| crystal | space group | case | method | remark | result |
|---|---|---|---|---|---|
| HI adsorbed on the I-precovered (6.0 nm⁻²), Ni/Si-terminated NiSi(111) surface | - | supercell area of 1.16 nm² | rev-vdW-DF2 | an adsorbed state may be short-lived | net Bader charge of the adsorbate -0.03 e; change in work function due to adsorption 0.15 eV; upper end of the adsorbate's harmonic vibrational spectrum 1996 cm^-1 |
| near-interface Si dangling bond with three C back-bonds at SiO2/4H-SiC(1-100) | - | 0.2 Å into the 4H-SiC from interface 1, total charge 0, reaction: Si• + HF → Si-F + H | r²SCAN+rVV10 | one path at one site in one model; the released atom ends up bonded, not free; the products have a lower arrangement; not checked against measurements | ΔEFS vs. DB⁰ + HF(g) -0.57 eV |
| pristine RuAl(110) | - | ordered monolayer of the carboxylic acid C7H6O2 (R-COOH → RCOO* + ½ H2, R = phenyl), grafting density 3.19 molecules/nm², 2 per simulation cell | rev-vdW-DF2 | not checked against measurements; r2SCAN+rVV10's magnetism here may be an artefact | work function of the surface without the monolayer 4.95 eV |
| Al-terminated NiAl(100) with F at the transition state for inward diffusion | - | θ_F = 1.5 atoms/nm², between the lowest surface minimum and the lowest subsurface minimum at depth ≤ 2.15 Å | rev-vdW-DF2 | - | frequency ν of the softer of the two F vibrations perpendicular to the diffusion path, host held fixed 225 cm^-1; F vib. freq. (fixed host, higher of 2 modes ⊥ to path) 260 cm^-1 |
| monoclinic ZrO2(010) between TiN(001) electrodes with 5.5 more O per nm² | - | added B atom (bonded to 2 O at 1.35 Å and 1 N at 1.44 Å; 1.2 Å outside the electrode's outer plane) at interstitial B (1.2 Å outside the electrode's outer plane) in a stack | r²SCAN ΔSCF | atoms' shifts narrowly missed their lab check; one small model of the interface; includes a wider rearrangement of the stack; the oxide's binding energies are probably too high | Fermi-level-referenced B 1s binding energy (calibrated with one measured line) 191.40 eV |
| carbon (C) | Fd-3m | B_i center, M_tot = 1 μ_B at q = 0, M_tot = 0 μ_B at q = -1 | DFT-r2SCAN | the same atoms are lower as another defect; may be a broken-symmetry spin state; it has rearranged away from the named sites; such values missed their lab check | PL FWHM (0 K, electron capture, initial charge 0) 0.31 eV; emission FWHM at 0 K for hole capture in charge state -1 0.29 eV |
| amorphous indium gallium zinc oxide with an atomic ratio of In:Ga:Zn = 3:2:1 | - | O atom (bonded to 1 In and 2 Ga; 3.09 Å from the defect) at an O vacancy holding one H (charge +1; as H on metal; the missing O was bonded to 2 In, 1 Ga and 1 Zn; nearest metals Ga at 1.8 Å, Zn at 2.1 Å, In at 2.2 Å, In at 2.5 Å and In at 3.4 Å) | HSE06 on r²SCAN geometries | such values missed their lab check; a learned potential made the glass | ¹⁷O quadrupole coupling C_Q (eQV_zz/h) 4.29 MHz |
| amorphous InGaZnO4 with 6.9 OH per nm² | - | band of the O-H stretch of OH bonded to Ga and In (one mode per cell) at the reacting site after the step O-HfCl3* + H2O → O-HfCl2(OH)* + HCl (earlier: HfCl4 binds at O-H and loses Cl as HCl), 1.2 nm² cell | DFT-PBEsol | such values missed their lab check in r2SCAN+rVV10; one small patch, and a learned potential made the glass; other bonds also changed, which the equation doesn't show; the product may have lower forms | ω_harm 3641 cm^-1 |
| gaseous Hf(allyl)(NMe2)3 | - | name: (allyl)tris(dimethylamido)hafnium | G0W0@ωB97X-D3(BJ)//ωB97X-D3(BJ) | not checked against measurements | binding energy of occupied level 13, counted from the highest, with levels of like energy grouped 14.6 eV; binding energy of occupied level 14, counted from the highest, with levels of like energy grouped 15.0 eV; binding energy of occupied level 15, counted from the highest, with levels of like energy grouped 15.3 eV; binding energy of occupied level 16, counted from the highest, with levels of like energy grouped 15.7 eV; binding energy of occupied level 17, counted from the highest, with levels of like energy grouped 16.1 eV; binding energy of occupied level 18, counted from the highest, with levels of like energy grouped 18.4 eV |
| amorphous indium gallium zinc oxide with an atomic ratio of In:Ga:Zn = 10:1:1 | - | 105 O atoms, sample 7, generated by quenching, no defect introduced | r²SCAN with semicore states | such values missed their lab check; a learned potential made the glass | mean absolute ¹⁷O quadrupolar coupling constant C_Q over all sites 3.11 MHz; mean abs(C_Q) of ¹⁷O (42 sites, O–metal CN = 3) 4.35 MHz; mean abs(C_Q) of ¹⁷O (62 sites, O–metal CN = 4) 2.31 MHz |
| C on O's site near the interface of amorphous SiO2 on amorphous InGaZnO4 | - | 4.0 Å into the amorphous InGaZnO4 from interface 1 | TASK | one site in one model; the glass itself may hold the carrier; includes a wider rearrangement of the stack; an unsure charge correction; the same calculation in HSE06 missed its lab check | thermodynamic charge-state transition energy (+6/+4) measured from the valence band top of amorphous InGaZnO4 1.50 eV |
| IrO2 | P42/mnm | Cl migration by the interstitial mechanism, at rest Cl takes a site of O and pushes that atom out | r²SCAN+rVV10 on rescaled r²SCAN geometries | not checked against measurements; an unconverged hop may be higher; a lower path may have been missed; reaching this path from the most stable site may cost more | [001] migration barrier ΔE_mig without zero-point vibrational energy (ZPVE) 0.50 eV; Em along [001] (incl. r2SCAN ZPE) 0.47 eV |
| a-InGaO (In:Ga = 2:1) | - | In atom (bonded to 5 O at 2.06 to 2.24 Å), sample 7, generated by quenching, no defect introduced | LAK on r²SCAN geometries | such values missed their lab check, which had only other elements; a learned potential made the glass | QCC C_Q for In-115 223 MHz |
| amorphous Al2O3 on amorphous InGaZn4O7 | - | Zn atom (bonded to 3 O at 1.95 to 2.15 Å and 1 C at 2.13 Å; bonded to the added C; 2.0 Å into the amorphous InGaZn4O7 from the interface) at C on O's site with added H (charge 0; spin moment 1 μB; 1.4 Å into the amorphous InGaZn4O7 from the interface) in a stack | r²SCAN ΔSCF on HSE06 geometries | atoms' shifts narrowly missed their lab check; one small model of the interface; the mean of any spin-split line; includes a wider rearrangement of the stack; atoms move off their sites | Zn 2p BE shift vs. the same atom without the defect 0.14 eV |
| freestanding ZnO thin film with (0001) orientation and 6 cation layers derived from the wurtzite structure (P63mc) | - | (2×2) surface cell of 36 Å², F⁻ added to the positive face and H⁺ to the negative face, 3 of each | r²SCAN+rVV10 | not checked against measurements; unsure, as the film's gap is nearly or fully closed in r2SCAN+rVV10; rough | E(triplet) − E(singlet) 0.8 eV |
| a-InGaO (In:Ga = 1:2) | - | O atom (bonded to 1 In and 2 Ga; 3.97 Å from the defect) at an O vacancy holding two H (charge +2; as one H on metal and a hydroxyl; the missing O was bonded to 3 Ga; nearest metals Ga at 2.0 Å, Ga at 2.1 Å, Ga at 2.3 Å, Ga at 2.8 Å and Ga at 3.1 Å) | HSE06 on r²SCAN geometries | such values missed their lab check; a learned potential made the glass | ¹⁷O quadrupole coupling C_Q (eQV_zz/h) 6.26 MHz |
| Pbcn TiO2 (001) slab model (α-PbO2 prototype, 6 cation layers, no substrate) | - | hkl for a 4.5 × 5.5 × 4.9 Å cell, 2×1 in-plane cell, +5 H2O per face per 50 Å² | r²SCAN+rVV10 | not checked against measurements | (d_1,2 − d_bulk)/d_bulk for cation planes numbered from the surface (mean over both sides of the slab) 0.2 %; (d_2,3 − d_bulk)/d_bulk for cation planes numbered from the surface (mean over both sides of the slab) 0.3 %; (d_3,4 − d_bulk)/d_bulk for cation planes numbered from the surface (mean over both sides of the slab) -0.3 % |
| Rh(Me-amd)(CO)2* → Rh(CH3NC(CH3)NCH2)(CO)2* + H* on Rh(111) with 5.1 C2H5 nm⁻² preadsorbed | - | 1.57 nm² cell, Me-amd: N,N'-dimethylacetamidinate | rev-vdW-DF2 | - | breaking C-H bond distance at the TS 1.54 Å; transition-state imaginary-mode wavenumber with immobile slab atoms, sign dropped 926 cm^-1; net adsorbate charge at the transition state from Bader analysis -0.51 e; ZPE difference between transition state and initial state -0.18 eV |
| P42/nmc tetragonal Hf0.5Zr0.5O2, Gd on 12.5% of cation sites, compensating O vacancies on 3.12% of O sites | - | in-plane cell vectors of the polar phase's (001) plane scaled by +2% biaxial strain, own orientation of lowest energy, one special quasi-random Hf14Zr14Gd4O62 cell | r²SCAN+rVV10 | this method missed its lab check; the tetragonal cell is distorted, and is tetragonal only on average | energy above the polar Pca2_1 film 12.0 meV per formula unit |
| amorphous Ga-Zn oxide (Ga:Zn = 5:1) | - | O atom (bonded to 3 Ga; 3.41 Å from the defect) at interstitial H (charge -1; as H on metal; nearest metals Ga at 1.5 Å, Zn at 2.1 Å, Ga at 2.5 Å, Ga at 2.8 Å and Ga at 2.9 Å) | DFT-r2SCAN | such values missed their lab check; a learned potential made the glass; usually not the lowest form at this charge | ¹⁷O quadrupole coupling C_Q (eQV_zz/h) 3.52 MHz; EFG tensor asymmetry 0.66 |
| polar orthorhombic Hf0.5Zr0.5O2(001) thin film (space group Pca2_1) with silicon-terminated CoSi2(001) top and bottom electrodes shorted together | - | 8 cation planes thick, ordered alloy, fluorite-type CoSi2 strained to fit the film, abrupt single-domain model, polarization counted from cubic fluorite, with 1/2 F added for each outermost cation at its top interface, polarized toward the top interface | TASK on r²SCAN+rVV10 geometries | the same calculation in HSE06 missed its lab check; the electrode is strained by up to 5.1% | n-type Schottky barrier with polarisation pointing away from the interface 1.88 eV; n-type Schottky barrier with polarisation pointing towards the interface 1.88 eV; depth of the valence-band maximum below the electrode Fermi level (P away from the interface) 3.44 eV; Schottky barrier for holes ΦBp (P toward the contact) 3.44 eV |
| the reaction Zr(N(CH3)2)2(Cp)* → Zr(N(CH3)2)2* + (Cp)* on Al-terminated D023-ZrAl3(110) | - | - | RPBE//rev-vdW-DF2 | this method puts whole depositions too far uphill | energy change of the surface reaction, each species adsorbed on its own 0.53 eV |
| zinc monoselenide (ZnSe) | - | Al_Zn center, charge state +1 | DFT-r2SCAN | - | Al-Se bond length (4 nearest Se atoms) 2.41 Å; spring constant along the Al–Se axis for each of the 4 nearest Se atoms 5.8 eV/Å² |
| bare Ru(0001) | - | band of the rock of CH3 bonded to N (the highest in wavenumber of 3 such; one mode per cell) at the reacting site before the step NMe2* → MeN=CH2* + H* (earlier: NMe2 is adsorbed alone), 1.0 nm² cell | DFT-PBEsol | not checked against measurements | IR intensity per cell with the field normal to the surface 3.3 km/mol |
| O vacancy with 2 N in place of 2 O beside it near the interface of amorphous HfO2 on monolayer MoS2 | - | a-HfO2 side of interface 1, d = 1.1 Å | HSE06+D3(BJ) | one site in one model; involves a charge at which two N have bonded as N2 or its anion; the defect moves or rebonds away from this site; this method missed its lab check | Fermi contact coupling of 14N at the atom carrying the most spin, charge state +3 17.2 MHz |
| gaseous ZnH(OiPr) | - | name: hydrido(isopropoxo)zinc | binary-encounter-Bethe (BEB) theory on Hartree-Fock orbitals with an ωB97M-V threshold | not checked against measurements | total electron impact ionisation cross-section at 10 eV 0.0562 Å²; total electron impact ionisation cross-section at 12 eV 0.339 Å²; total electron impact ionisation cross-section at 15 eV 1.34 Å²; total electron impact ionisation cross-section at 20 eV 3.90 Å² |
| cation-codoped polar orthorhombic HfO2 containing Ca (6.25% of cation sites) and W (6.25% of cation sites) | - | no applied stress, random alloy modelled by one Hf28Ca2W2O64 SQS, single-domain, axis convention: 1 the longest axis, 3 parallel to P on the fluorite-referenced branch | DFT-HSE06 | not checked against measurements | stiffness matrix element C11 314 GPa; stiffness matrix element C22 387 GPa; stiffness matrix element C33 385 GPa; stiffness matrix element C23 122 GPa; stiffness matrix element C13 88 GPa; stiffness matrix element C12 116 GPa |
| tetragonal strontium titanium trioxide | I4/mcm | Cd_Ti center, M_tot = 1 μ_B at q = +1, M_tot = 0 μ_B at q = 0, metastable state at q = 0 | DFT-r2SCAN | one charge would lose its carrier to a band; depends on the cell's size; may include a distortion of the host itself | configuration-coordinate difference ΔQ between the q = +1 and q = 0 equilibrium geometries 2.94 amu^½ Å; largest atom displacement on changing charge state, +1/0 0.27 Å |
| cobalt metal (Co) | Fm-3m | atomic carbon adsorbed on the (111) surface, C in a mid-terrace fcc site on unreconstructed vicinal (332), coordinated to 3 terrace Co, close-packed B-type steps (triangular microfacet), terrace width 11.3 Å, one C per 7.3 Å of step | DFT-PBEsol | - | z − z(unrelaxed terrace) 1.05 Å; closest C-Co contact 1.77 Å |
| InAl7N8 | Cm | Ce on In's site, an ordered alloy | DD-RSH-CAM | not checked against measurements | emission FWHM at 300 K for hole capture in charge state 0 0.65 eV |
| N2H4* → NH2NH* + H* on Mo(110) precovered with 1.8 CH2CHCHCH2/nm² | - | supercell area of 1.12 nm² | r²SCAN+rVV10//rev-vdW-DF2 | not checked against measurements; the layer has a lower arrangement that the search missed | energy change of the surface reaction, each species adsorbed on its own -1.57 eV |
| adsorbate-free Al(111) surface | - | ordered monolayer of the thiol C8H18S (R-SH → RS* + ½ H2, R = octyl), grafting density 4.15 molecules/nm², 2 per simulation cell | rev-vdW-DF2 | this kind of calculation missed its lab check | height of the monolayer's topmost atom above that of the uncoated surface, excluding hydrogen atoms 9.9 Å |